Compound & Space group & Functional & Remark & Result \\
\hline
Sc$_4$CoCu$_3$ & P4/mmm, No. 123 & r2SCAN & - & magnetic moment 0.07 μB/atom \\
Mg$_3$In$_{12}$Sn & P4/mmm, No. 123 & r2SCAN & - & states at the Fermi level per eV per atom of its element (In 5s) 0.13; states at the Fermi level per eV per atom of its element (In 5p) 0.30; states at the Fermi level per eV per atom of its element (Sn 5s) 0.094; states at the Fermi level per eV per atom of its element (Sn 5p) 0.40 \\
Y$_3$Mg$_2$ & P4/mmm, No. 123 & r2SCAN & metallic, and in good metals electrons carry most of the heat & bulk over shear modulus 1.79; longitudinal sound speed 4.54 km/s; transverse sound speed 2.57 km/s; mean sound speed 2.86 km/s; Debye temperature 277 K; minimum lattice thermal conductivity 0.57 W/(m K) \\
C22H26Cl2N6Pd & P-1 & r²SCAN+rVV10 & - & nearest neighbours (H–C) 1.08 Å; nearest neighbours (N–N) 1.32 Å; nearest neighbours (N–C) 1.36 Å; nearest neighbours (C–C) 1.39 Å; nearest neighbours (Pd–C) 2.03 Å; nearest neighbours (Pd–Cl) 2.33 Å \\
La$_4$CO$_3$ & Cmmm, No. 65 & r2SCAN & - & states at the Fermi level 0.32 per eV per atom \\
NiRu$_3$P$_4$ & Pm, No. 6 & r2SCAN & - & unscreened plasma energy of free electrons 2.95 eV; least unscreened plasma energy over polarisations 2.37 eV; lowest plasmon 22.36 eV; sunlight absorbed by an opaque piece 51 %; daylight through a 10 nm film 25 %; width of hyperbolic range 0.00 eV \\
MgMnO(AsO$_4$) & P2$_1$2$_1$2$_1$, No. 19 & r²SCAN+U & - & site moments (Mn) 3.31 μB \\
WRu$_3$ & Pm$\bar{3}$m, No. 221 & r2SCAN & - & unscreened plasma energy of free electrons 7.60 eV; lowest plasmon 10.35 eV; plasmonic quality −ε1/ε2 at 633 nm 0.19; sunlight absorbed by an opaque piece 28 %; daylight through a 10 nm film 9 %; mean interband ε2 from 800 to 2500 nm 55 \\
RbKSn$_2$As$_2$ & P3m1, No. 156 & r²SCAN+rVV10 & - & electron density of states mass 0.12 m_e; effective density of conduction states at 300 K 1e+18 per cm³; distance to the next conduction band 0.57 eV; hole mass 0.39 m_e; hole density of states mass 1.1 m_e; effective density of valence states at 300 K 3.1e+19 per cm³ \\
CsSb & P2$_1$2$_1$2$_1$, No. 19 & r²SCAN+rVV10 & - & distance to the next valence band 0.00 eV \\
Na$_2$FeAlO$_4$ & P2/m, No. 10 & r²SCAN+U shifted to the HSE06 gap & - & onset of direct absorption at 1 per μm 3.78 eV; calculated onset above band gap 0.70 eV; onset of direct absorption at 10 per μm 4.09 eV; direct absorption at 589 nm 0.00 per μm; efficiency of an ideal solar cell 0.5 μm thick by direct absorption 0.6 % \\
Zr$_3$Ir$_2$Zn$_3$ & P$\bar{6}$2m, No. 189 & r2SCAN & - & unscreened plasma energy of free electrons 3.97 eV; least unscreened plasma energy over polarisations 3.06 eV; lowest plasmon 14.76 eV; plasmonic quality −ε1/ε2 at 633 nm 0.15; sunlight absorbed by an opaque piece 37 %; daylight through a 10 nm film 23 % \\